Computed values

| crystal | symmetry | system | functional | result |
|---|---|---|---|---|
| Mg8Ru5Os3B32 | Pm | gap: HSE06, wavelength: 248, period: 100, width: 30, height: 150 | Meep, on r2SCAN | wire-grid PER at 248 nm 38.9 dB; transmittance of the wire-grid polariser at a wavelength of 248 nm 42 % |
| Ti2MoC3 | Immm, orthorhombic | - | DFT-r2SCAN | shear elastic modulus 216 GPa; Young's modulus 522 GPa |
| ZnAl4P4S | Imm2, orthorhombic | temperature: 300, grain: 20 | Boltzmann equation in PET-MAD, on a structure that the potential relaxed and DFT didn't | mean phonon thermal conductivity κph at room temperature and 20 nm grain size from the Boltzmann transport equation with a machine-learned interatomic potential 5.03 W m⁻¹ K⁻¹ |
| BeZnSnGeP4 | I-4, tetragonal | - | DFT-HSE06 | computed band gap 1.9 eV |
| Lu3BiMo2O12 | P2/c | - | r2SCAN+U | computed band gap 1.9 eV |
| TlMg2SbO6 | R-3, rhombohedral | - | r2SCAN+rVV10 | incompressibility 149 GPa |
| SrIn2SnO6 | R3, rhombohedral | - | DFT-HSE06 | heat of formation -1.9 eV/atom |
| Mn3Fe3Si2(11-20) surface | R3m, rhombohedral | - | DFT-r2SCAN | work function Φ 4.5 eV |
| K10Zn4Ge4Se3S14 | Imm2, orthorhombic | - | DFT-HSE06 | average volume per atom 28 Å³/atom |
| LiAlGeSi6As2 | P2_1/m, monoclinic | - | DFT-r2SCAN | density 3.11 g/cc; ΔE vs. competing phases 39 meV atom⁻¹; cohesion energy 4.09 eV/atom |
| Cr4Ti5GeO18 | P1 | - | HSE06, on the structure from r2SCAN+U | electronic dielectric constant 5.25 |
| MgP4Te | P21 | - | r2SCAN+rVV10 with independent particles and HSE06's gap | spread of the absorption onset energy E_onset between polarisations 1.67 eV; ε∞ (IPA) 8.61; photovoltaic efficiency limit for an absorber thickness of 500 nm 20.2 %; abs. coeff. (589 nm) 3.03 per μm |